First-principles data

cubic CuBe in Pm-3m, under [111] uniaxial tensile stress
functional: r2SCAN meta-GGA
remark: past the first instability in r2SCAN
min. Cu-Be distance at max. stress (neighbors defined at zero strain): 2.3 Å
d_max(Cu–Be) at peak stress over pairs that are neighbors at zero strain: 2.89 Å
shortest interatomic distance d(Cu–Cu) at the highest stress for pairs that were neighbours before straining: 2.84 Å
max. Cu-Cu interatomic distance at max. stress (zero-strain neighbor list): 2.84 Å
shortest interatomic distance d(Be–Be) at the highest stress for pairs that were neighbours before straining: 2.84 Å
max. Be-Be interatomic distance at max. stress (zero-strain neighbor list): 2.84 Å